## TaCp(NH)(CO)2 adsorbed on N-terminated ε-TaN(10-11)
r²SCAN+rVV10//rev-vdW-DF2 results
remark: the same calculation in rev-vdW-DF2 missed its lab check; some starts fell apart, so it may be short-lived
formation energy w.r.t. Ta(s) + CH₄(g) + H₂O(g) + NH₃(g) + H₂(g): 4.17 eV

## RuCl(ads) on RuAl(100) with Al termination
rev-vdW-DF2 results
remark: this method missed its lab check
formation energy with Ru(s), HCl(g) and H₂(g) as reference states: -0.46 eV

## CHOH on the (110) surface of molybdenum precovered with 5.3 bromine atoms per nm², periodic surface cell of 1.12 square nanometres
optB88-vdW//rev-vdW-DF2 results
remark: the same calculation in rev-vdW-DF2 missed its lab check on clean surfaces; the layer rearranges into a higher form than its reference, and a lower one may exist; an adsorbed state may be short-lived
ΔE_form with CH₄, H₂O and H₂ gases as the energy reference: 1.56 eV
shift in adsorption energy vs. the clean surface (positive if weaker): 0.57 eV

## CH₃CHCH* on Cu(111)
r²SCAN+rVV10//rev-vdW-DF2 results
remark: the same calculation in rev-vdW-DF2 missed its lab check
formation energy w.r.t. CH₄(g) + H₂(g): 3.25 eV

## COOH(ads) on CoSi₂(111) with Si termination
rev-vdW-DF2 results
remark: this method missed its lab check
ΔE_form with H₂O, CH₄ and H₂ gases as the energy reference: 1.28 eV

## O vacancy near the interface of monoclinic HfO₂(001) on amorphous SiO₂, 0.5 Å into the monoclinic HfO2 from interface 2, at a site bonded to 2 Hf + 1 Si, Fermi level at the VBM of monoclinic HfO2, against O2 molecules
DFT (r2SCAN) results
remark: one site in one model; not checked against measurements
E_f (q = 0): 6.23 eV
E_f (q = -1): 10.61 eV
E_f (q = -2): 15.57 eV

## CH₃C(C)CHC on the (0001) surface of ruthenium precovered with 11.8 oxygen atoms per nm², periodic surface cell of 1.02 square nanometres
r²SCAN+rVV10//rev-vdW-DF2 results
remark: the same calculation in rev-vdW-DF2 missed its lab check on clean surfaces
formation energy w.r.t. CH₄(g) + H₂(g): 6.30 eV
shift in adsorption energy vs. the clean surface (positive if weaker): 2.04 eV

## CH₃CH(CH₃)NCHCNC(CH₂)CH₃* on Ni(111)
r²SCAN+rVV10//rev-vdW-DF2 results
remark: the same calculation in rev-vdW-DF2 missed its lab check; its magnetic state may differ from rev-vdW-DF2's
ΔE_form with CH₄, NH₃ and H₂ gases as the energy reference: 7.69 eV